DFT results

formula; space group; system; functional; result
rhombohedral calcium diiodide; R-3m, No. 166; 2D sheet, 2 ML; HSE06+D3; "mean nearest-neighbour (NN) spacing 3.145 Å; geometric thickness (center to center of the outermost atoms) 10.66 Å; mean spacing of neighbouring layers 7.147 Å"
CaLaIrCu; Amm2; (010) surface, 10.1 Å film; r2SCAN; "mean nearest-neighbour (NN) spacing 2.742 Å; height difference between the highest and lowest nuclei in the film 8.379 Å; minimum atomic pair distance r_min 2.512 Å"
Zr3NbTe8; R-3m; sheet, 1 layer; r²SCAN+D3(BJ); "mean nearest-neighbour (NN) spacing 2.861 Å; geometric thickness (center to center of the outermost atoms) 3.642 Å; a 7.795 Å"
rhombohedral copper indium disulfide(11-20); R3m, No. 160; film thickness 9.7 Å; r2SCAN; "mean nearest-neighbour (NN) spacing 2.312 Å; height difference between the highest and lowest nuclei in the film 8.205 Å; minimum atomic pair distance r_min 2.195 Å"
monoclinic SrRhBi(0 1 0); P2₁/m, No. 11; film thickness 9.0 Å; r2SCAN; "mean nearest-neighbour (NN) spacing 2.747 Å; height difference between the highest and lowest nuclei in the film 7.401 Å; minimum atomic pair distance r_min 2.608 Å"
cubic Sc₃Sn(1 1 1); Pm-3m, No. 221; film thickness 7.7 Å; PBEsol; "mean nearest-neighbour (NN) spacing 3.124 Å; height difference between the highest and lowest nuclei in the film 5.178 Å; minimum atomic pair distance r_min 3.122 Å"
monoclinic Ag₅F₆(0 1 0); C2/m, No. 12; film thickness 4.9 Å; PBEsol; "mean nearest-neighbour (NN) spacing 2.149 Å; height difference between the highest and lowest nuclei in the film 3.388 Å; minimum atomic pair distance r_min 2.092 Å"
HfTaCN; R-3m; (11-20) surface, 4.8 Å film; r2SCAN; "mean nearest-neighbour (NN) spacing 2.169 Å; height difference between the highest and lowest nuclei in the film 3.246 Å; minimum atomic pair distance r_min 2.127 Å"
orthorhombic CaGa₂Al(0 0 1); Pnma, No. 62; film thickness 16.7 Å; r2SCAN; "mean nearest-neighbour (NN) spacing 2.675 Å; height difference between the highest and lowest nuclei in the film 15.00 Å; minimum atomic pair distance r_min 2.470 Å"
Al5P2As2Sb; Cm; (010) surface, 6.0 Å film; HSE06; "mean nearest-neighbour (NN) spacing 2.403 Å; height difference between the highest and lowest nuclei in the film 4.862 Å; minimum atomic pair distance r_min 2.318 Å"
tetragonal La₂SbTe₃(1 0 0); P4/nmm, No. 129; film thickness 11.1 Å; r2SCAN; "mean nearest-neighbour (NN) spacing 3.180 Å; height difference between the highest and lowest nuclei in the film 9.848 Å; minimum atomic pair distance r_min 3.033 Å"
hexagonal TaCo₆Ge₆(10-11); P6/mmm, No. 191; film thickness 7.5 Å; r2SCAN; "mean nearest-neighbour (NN) spacing 2.381 Å; height difference between the highest and lowest nuclei in the film 6.298 Å; minimum atomic pair distance r_min 2.256 Å"
tetragonal Rh₃Al(1 0 0); I4/mmm, No. 139; film thickness 3.8 Å; r2SCAN; "mean nearest-neighbour (NN) spacing 2.552 Å; height difference between the highest and lowest nuclei in the film 1.903 Å; minimum atomic pair distance r_min 2.551 Å"
Y2GeCl2; R-3m; sheet, 3 layers; HSE06+D3; "mean nearest-neighbour (NN) spacing 2.820 Å; geometric thickness (center to center of the outermost atoms) 25.15 Å; mean spacing of neighbouring layers 9.409 Å"
cubic TiIrPdCu(1 1 0); F-43m, No. 216; film thickness 10.7 Å; r2SCAN; "mean nearest-neighbour (NN) spacing 2.561 Å; height difference between the highest and lowest nuclei in the film 8.863 Å; minimum atomic pair distance r_min 2.504 Å"
Cd3S2Se; P63mc; (10-10) surface, 7.3 Å film; HSE06; "mean nearest-neighbour (NN) spacing 2.504 Å; height difference between the highest and lowest nuclei in the film 5.516 Å; minimum atomic pair distance r_min 2.425 Å"